Calculated properties

When Cl(O) in BaHf2O5 (No. 12) (Wyckoff position 4i (0.3, 0, 0.62), at the chemical potential limit that most favours the defect) is calculated with r2SCAN with HSE06 band edges (remark: further charges may be stable), the energy of formation for net charge +1 with the electron chemical potential at the VBM is -3.16 eV. We ran HSE06 on the C4H16I4N2O2Pb(001) surface (No. 14) (terminated by I (out of HI) over H, H (out of HI) and H, from the bulk band edges) and found that its ionisation energy is 6.0 eV. We ran r2SCAN with HSE06 band edges on Va(In) in Ra2In2O5 (No. 46) (4b lattice site, (x, y, z) = (0.25, 0.56, 0.02), growth limit where this defect forms most easily) (remark: further charges may be stable) and found that its energy of formation for net charge +3 with the electron chemical potential at the VBM is 2.14 eV, its energy of formation for net charge +2 with the electron chemical potential at the VBM is 1.99 eV, its energy of formation for net charge +1 with the electron chemical potential at the VBM is 2.23 eV, its energy of formation for net charge 0 with the electron chemical potential at the VBM is 2.72 eV, its energy of formation for net charge -1 with the electron chemical potential at the VBM is 3.94 eV and its energy of formation for net charge -2 with the electron chemical potential at the VBM is 5.56 eV. When the (10-11) surface of BaFe4O7 (P63/m) (ending in half a plane of O over Ba (out of BaO2), 2 O (out of BaO2), Fe, Fe, O, half a plane of O and Fe, from the bulk band edges) is calculated with HSE06, the ionisation energy is 6.5 eV. We ran r2SCAN on the Sc_Si + Si_Sc antisite pair in thortveitite (Sc2Si2O7) (charge: 0) and found that its ΔE for site exchange of a nearby atom pair is 3.26 eV. We ran r2SCAN on the (001) surface of LaFe2AsN (Cmcm) (ending in Fe over N and, on the other side, ending in LaAs over Fe) and found that its avg. surface energy γs is 1.47 J m-2 and its azimuthally averaged mean surface stress (tensile > 0) is 1.2 N/m. We ran r2SCAN on the epsilon-Bi2O3(100) surface (terminated by Bi over O, from the bulk band edges) and found that its electron affinity χ is 2.4 eV. When the BaCaMgF6(10-10) surface (No. 163) (terminated by Ca (out of CaMg) over 2 F, 2 F, Mg (out of CaMg) and 2 F, from the bulk band edges) is calculated with r2SCAN, the electron affinity χ is -0.1 eV. We ran HSE06 on Tb(Sr) in SrZn2As2 (No. 164) (remark: 4f levels left out) and found that its ε(1+/0) − Ev is 1.14 eV and its Ec − ε(1+/0) is 0.00 eV. When Sr3Gd4O9 (No. 146) is calculated with r2SCAN, the V/N is 17 Å³/atom. When Va(Se) in Nb2Pd3Se8 (No. 55) (lattice site 4h, frac. coords 0.07 0.38 0.5, in the growth limit where the defect forms most readily) is calculated with r2SCAN with HSE06 band edges, the energy of formation for net charge +2 with the electron chemical potential at the VBM is 1.46 eV, the energy of formation for net charge +1 with the electron chemical potential at the VBM is 1.01 eV, the energy of formation for net charge 0 with the electron chemical potential at the VBM is 1.33 eV, the energy of formation for net charge -1 with the electron chemical potential at the VBM is 2.51 eV and the energy of formation for net charge -2 with the electron chemical potential at the VBM is 3.85 eV. When Mg(Cu) in AgCu2PSe4 (No. 121) is calculated with HSE06 (remark: further charges may be stable), the ε(1+/0) − Ev is 1.24 eV and the Ec − ε(1+/0) is 0.01 eV.